We ran PET-MAD corrected by LDA, by classical dynamics on Ag₁₄Sb₁₂O₃₇ in R3 (element: Ag, temperature: 600, vacancies: 0) and found that its log₁₀ Ag tracer diffusivity (or upper bound) in the defect-free crystal at 600 K from MD with a DFT-corrected potential is -5.48 cm²/s and its Arrhenius activation energy of silver diffusivity in the pristine bulk crystal from MD simulations using a DFT-corrected machine-learning potential is 0.21 eV.